SevenNet-l3i5 (machine-learned potential) predicts that rhombohedral VWCN (R-3m) (remark: without LO-TO splitting) has a highest zone-center phonon of 779 cm-1.
r²SCAN+rVV10 gives 1T-MnSe2 (P-3m1) (remark: without LO-TO splitting) a highest zone-center phonon of 293 cm-1.
SevenNet-0 (machine-learned potential) gives orthorhombic BaSrCu3O5 (Amm2) (remark: without LO-TO splitting) a highest zone-center phonon of 543 cm-1.
DFT-PBEsol predicts that tetragonal ordered Sr0.5Ca0.5O (P4/mmm) (at 2 GPa) (remark: without LO-TO splitting) has a highest zone-center phonon of 387 cm-1.
DFT-HSE06 predicts that orthorhombic HfNbN2 (Pmma) (remark: without LO-TO splitting) has a highest zone-center phonon of 681 cm-1.
PET-OMAD-S (machine-learned potential) gives cubic ZrRu2Ge (Fm-3m) (remark: without LO-TO splitting) a highest zone-center phonon of 226 cm-1.
DFT-PBEsol gives monoclinic Sr2ScSbO6 (C2/m) (remark: without LO-TO splitting) a highest zone-center phonon of 769 cm-1.
DFT-r2SCAN gives MgCd3Zn2O6 (P3m1) (remark: without LO-TO splitting) a highest zone-center phonon of 617 cm-1.
DFT-r2SCAN predicts that MnP-type VS (remark: without LO-TO splitting) has a highest zone-center phonon of 405 cm-1.
DFT-r2SCAN predicts that tetragonal AgGa3As2Se2 (P-4m2) (remark: without LO-TO splitting) has a highest zone-center phonon of 278 cm-1.
DFT (LDA) predicts that Heusler TiFe2Sn (remark: without LO-TO splitting) has a highest zone-center phonon of 276 cm-1.
DFT-PBEsol gives tetragonal B5N2P2As (I-4m2) (at 7.5 GPa) (remark: without LO-TO splitting) a highest zone-center phonon of 944 cm-1.
DFT-PBEsol predicts that paraelectric BaAl2O4 (+1.5% uniaxial strain along [1-100], other dimensions held) (remark: without LO-TO splitting) has a highest zone-center phonon of 954 cm-1.
DFT-PBEsol predicts that D019 Mn3Ge (-2.25% uniaxial strain along [0001], other dimensions held) (remark: without LO-TO splitting) has a highest zone-center phonon of 333 cm-1.
DFT-r2SCAN gives tetragonal Ca2MgNSb (P4/mmm) (remark: without LO-TO splitting) a highest zone-center phonon of 449 cm-1.
PET-MAD-S 1.6 (machine-learned potential) predicts that tetragonal Sr2CuO4 (I4/mmm) (remark: without LO-TO splitting) has a highest zone-center phonon of 561 cm-1.
DFT-r2SCAN predicts that C49 TiSi2 (+4.5% uniaxial strain along [001]) (remark: without LO-TO splitting) has a highest zone-center phonon of 437 cm-1.
SevenNet-0 (machine-learned potential) predicts that trigonal Pd9Al2Cd (P-3m1) (remark: without LO-TO splitting) has a highest zone-center phonon of 201 cm-1.
DFT-HSE06 predicts that K2Li4BiSb (Pmm2) (-2.25% uniaxial strain along [001], other dimensions held) (remark: without LO-TO splitting) has a highest zone-center phonon of 396 cm-1.
DFT-PBEsol predicts that Cd4ZnSTe4 (R3m) (remark: without LO-TO splitting) has a highest zone-center phonon of 269 cm-1.
DFT-r2SCAN gives tetragonal LiCuGa2Se4 (I-42m) (remark: without LO-TO splitting) a highest zone-center phonon of 380 cm-1.
DFT-r2SCAN predicts that cubic Ti3TaO (Pm-3m) (remark: without LO-TO splitting) has a highest zone-center phonon of 540 cm-1.
DFT-r2SCAN gives AgTlSe2 (R-3m) (remark: without LO-TO splitting) a highest zone-center phonon of 116 cm-1.
DFT-PBEsol gives Y3Ru2In (P4/mmm) (-1% biaxial strain in the (110) plane) (remark: without LO-TO splitting) a highest zone-center phonon of 221 cm-1.